Simulation summary

The recoil ejection of WCl2 from the surface of initially clean W(110) with 7.1 Cl atoms added per nm² (kick along the outward normal to the group WCl2 as a whole with ligands that it shared with its neighbours, which has 10 W-W and 4 Cl-W bonds to the surface and whose W lies 1.93 Å below the highest atom, 0.85 nm² cell at 0 K, one trajectory after a recoil of 11.87 eV) was studied in r²SCAN molecular dynamics, where its maximum magnitude of the restoring force acting on the outgoing WCl2 equals 4.63 eV/Å, its upward displacement of the WCl2 at maximum restoring force equals 1.08 Å, its polar ejection angle θ of WCl2 at the moment of escape equals 37 deg, its lateral KE of the ejected WCl2 as it comes clear equals 0.20 eV, its kinetic energy of the WCl2 group about its centre of mass as it comes free equals 0.44 eV and its E_k(slab) when the WCl2 gets clear of the surface equals 0.85 eV.